Computed values

Within r2SCAN+rVV10, the lead selenide Pb2Se3 in R-3c is found to have a density ρ of 7.106 g/cm³, a mean distance to the closest neighbouring atom of 2.868 Å, a lattice parameter along the a axis of 7.306 Å, a lattice constant c of 19.76 Å and a mean Se-site bond distance (CN = 3) of 2.904 Å.
Within DFT (r2SCAN), 2H-CuScO2 (uniaxial [0001] strain of +1.5%) is found to have a strain-induced change in total energy of 2.773 meV/atom and a uniaxial stress (+ tensile, − compressive) of 4.771 GPa.
Rb2SbSeCl5 in I4mm (+2.25% [110]/[001] shear strain) was studied in TPSSh, where its computed VBM–CBM gap equals 1.09 eV.
Rh2O3(II)-type Fe2O3 (uniaxial [100] strain of +1%) was studied in rigid-ion Morse (force field), where its strain-induced change in total energy equals 0.871 meV/atom and its uniaxial stress (+ tensile, − compressive) equals 2.972 GPa.
the scandium indium aluminum nitride ScIn2Al2N5 in R3m (R3m configuration, 40% heteroatomic pairs) was studied in DFT (r2SCAN), where its lattice parameter along the a axis equals 3.334 Å, its lattice constant c equals 41.34 Å, its density ρ equals 4.988 g/cm³ and its mean distance to the closest neighbouring atom equals 1.993 Å.
Within DFT (r2SCAN), the hafnium bismuth phosphide Hf6Bi2P in P-62m is found to have an electronic density of states near the Fermi level (within about 0.2 eV) of 0.610 states/eV per atom.
Within MACE-MPA-0 (machine-learned potential), SrPdBi2O6 in R3 is found to have an average volume per atom of 15.5 Å³ per atom.
Within TASK, the silver hafnium selenide Ag2HfSe3 in C2/m (at 3 GPa) is found to have a computed VBM–CBM gap of 1.27 eV.
Within MS-PBEl, Pd6SbTe2 in I4mm (+1% biaxial strain parallel to (001), zero out-of-plane strain) is found to have an electronic density of states near the Fermi level (within about 0.2 eV) of 0.493 states/eV per atom.
Within SevenNet-l3i5 (machine-learned potential), the magnesium cadmium zinc selenide MgCdZn4Se6 in P3m1 is found to have an average volume per atom of 25.2 Å³ per atom.
the scandium nickel tantalum oxide ScNi2TaO6 in R3 was studied in AM05 (remark: doubtful), where its orientationally averaged effective hole mass (harmonic average) equals 3.156 m0.
3C-SiC (+2% biaxial strain parallel to (111), zero out-of-plane strain) was studied in DFT-PBEsol, where its electron band mass equals 0.29 m0. Experimentally, unstrained SiC (zincblende, F-43m) has an electron mass of 0.31 m_e.
Within PET-OMat-S (machine-learned potential), the titanium platinum silicide TiPtSi2 in Pmmm (remark: doubtful: it relaxed to a cell whose proportions differ from the given one's by over 8%; without LO-TO splitting) is found to have a top zone-centre optical mode of 347 1/cm.
Within DFT (LDA), the hafnium sulfide HfS2 in Fd-3m is found to have a computed lowest direct bandgap of 0.470 eV.
the palladium copper oxide Pd3CuO in Pm-3m was studied in PET-OMat-S (machine-learned potential), where its speed of sound (longitudinal, polycrystalline) equals 4.279 km s⁻¹, its S-wave velocity of the polycrystalline material equals 1.719 km s⁻¹ and its Θ_D (elastic) equals 239.3 K.
Ga2CuPSe2 in I-4m2 was studied in DFT-PBEsol, where its 193 nm extinction coefficient equals 2.599.